First-principles data

We ran harmonic transition-state theory on r2SCAN+rVV10//rev-vdW-DF2 on the reaction C2H2* + O* → CHC* + OH* on Ru(0001) (remark: the same calculation in rev-vdW-DF2 missed its lab check on barriers) and found that its log10 of the forward rate constant in s⁻¹ at 200 °C, per site at unit coverages is -5.7, its log10 of the forward rate constant in s⁻¹ at 300 °C, per site at unit coverages is -2.3, its log10 of the forward rate constant in s⁻¹ at 400 °C, per site at unit coverages is 0.0 and its log10 of the backward rate constant in site⁻¹ s⁻¹ at 300 °C and unit coverages is 2.8.
We ran DD-PBE0 on substitutional F at the O site in a-InGaZnO with In:Ga:Zn = 4:2:3 (at an O site originally bonded to Zn at 1.92 Å, Zn at 1.99 Å, Zn at 2.00 Å, In at 2.17 Å) (remark: a learned potential made the glass; not checked against measurements; one site in one model; includes a lasting rearrangement of the glass) and found that its E_CBM - E(-1/+1) is -0.25 eV.
We ran DFT-LDA on cerium-doped ZrO₂ in the polar Pca2_1 phase, Ce on 6.25% of cation sites ((111) film at +3% biaxial strain, one quasi-random Zr30Ce2O64 cell, single domain, axis 1 the long one and 3 along the polarization as counted from fluorite) (remark: not checked against measurements) and found that its out-of-plane d33,f of a substrate-clamped film is 2.93 pm/V.
We ran RPBE on rescaled r2SCAN geometries on a substrate-free layer, 0.37 nm thick, parallel to the (101) plane of dimolybdenum nitride (I4₁/amd) (6 atomic layers, both faces Mo-terminated and cut 0.94 Å above the next Mo/N layer) and found that its Fermi-level DOS per atom is 0.872 states/(eV atom).
We ran HSE06 ΔSCF on r2SCAN+rVV10 geometries on a C atom (in C2H5Al; bonded to 3 H and C) of reacted AlEt3 (split into C2H5Al (on O) and 2 × C2H5 (on Al)) on bare α-Al2O3(0001) (coverage 0.73 per nm²) (remark: its lab check passed, but had no case like this; other products may be lower) and found that its C 1s XPS binding energy referred to the vacuum level of the surface before adsorption and calibrated to a single measured peak is 288.88 eV.
When I elimination from adsorbed cyclo[C(CH₂CH₃)(SiI₃)CHCHCHCH] to adsorbed cyclo[C(CH₂CH₃)(SiI₂)CHCHCHCH] plus adsorbed I on the Si-terminated CoSi₂(111) surface is calculated with harmonic transition-state theory on rev-vdW-DF2 (remark: this method missed its lab check on barriers), the decadic logarithm of the forward rate coefficient in s⁻¹ at 200 °C is 8.9, the decadic logarithm of the forward rate coefficient in s⁻¹ at 300 °C is 9.6, the decadic logarithm of the forward rate coefficient in s⁻¹ at 400 °C is 10.1, the log10 of the backward rate constant in site⁻¹ s⁻¹ at 300 °C and unit coverages is -2.9 and the log10 γ at 300 °C, γ = reaction probability per gas-surface collision is -2.3.
We ran PBE0-D3(BJ)/SMD//B3LYP-D4 on the aqueous oxidation of the Si-Si bond of Si(SiH3)(OH)2-SiH3 (a cluster model of silicon) by H2O2 with F⁻ (3 further explicit waters, etchant at 1 mol/L, its parts already together, multistep oxidation) (remark: this method missed its lab check; in ωB97M-V/SMD it lies below a neighboring minimum, so is no barrier from that side) and found that its relative Gibbs energy of TS1 (Si-O bond forming and H transfer, 25 °C, separated reactants taken as zero) is 53.5 kJ mol⁻¹.
When an adsorbed cobalt cluster of 2 atoms on the clean W-terminated WC(0001) surface (lowest form found, unreacted with the surface) is calculated with r2SCAN+rVV10 (remark: this method missed its lab check), the per-atom dissociation energy of the supported cluster into isolated adatoms is -0.07 eV, the E_(N−1) + E_1 − E_N (adsorbed clusters and isolated adatom) is -0.14 eV and the E_bind per atom, free-atom reference (positive = stable) is 4.37 eV.
We ran transition-state theory on r2SCAN+rVV10 on (diisopropylamino)silane adsorbed on methyl-terminated amorphous SiO₂ with residual OH (2.8 Si-CH₃ and 1.4 OH per nm²), a model of SiOCH (1.45 nm² cell) (remark: not checked against measurements; one patch of a glass that a learned potential made; the slab may have a lower form) and found that its activation energy for molecular desorption from the Arrhenius equation at 250 °C is 0.66 eV, its lg(A/s⁻¹) for desorption of the undissociated molecule, T = 250 °C is 18.7, its log10 of the rate coefficient for molecular desorption in s⁻¹ at 150 °C is 10.8 and its log10 of the rate coefficient for molecular desorption in s⁻¹ at 250 °C is 12.4.
When the gas-phase DEA channel ZrCl(NH₂) + e⁻ → ZrCl⁻ + NH₂ is calculated with CCSD(T)//ωB97X-D3(BJ) (remark: not checked against measurements; a ground state's spin is unsure), the thermochemical threshold at 0 K is 3.29 eV.
When Cl atom transfer from adsorbed SiBrCl₃ to the Si-terminated NbSi₂(101̄2) surface, leaving SiBrCl₂* is calculated with harmonic transition-state theory on r2SCAN+rVV10//rev-vdW-DF2 (remark: the same calculation in rev-vdW-DF2 missed its lab check on barriers), the decadic logarithm of the forward rate coefficient in s⁻¹ at 200 °C is 7.2, the decadic logarithm of the forward rate coefficient in s⁻¹ at 300 °C is 8.1, the decadic logarithm of the forward rate coefficient in s⁻¹ at 400 °C is 8.7, the log10 of the backward rate constant in site⁻¹ s⁻¹ at 300 °C and unit coverages is -2.8 and the log10 γ at 300 °C, γ = reaction probability per gas-surface collision is -5.0.
When the product complex of the gas-phase ligand exchange Nb(CH3O)5 + Al(CH3)3 → Nb(CH3O)4(CH3) + Al(CH3O)(CH3)2 (singlet) is calculated with PBE0-D3(BJ)//ωB97X-D3(BJ) (remark: not checked against measurements), the relative enthalpy at 298 K (vs. separated reactants) is -175.4 kJ mol⁻¹.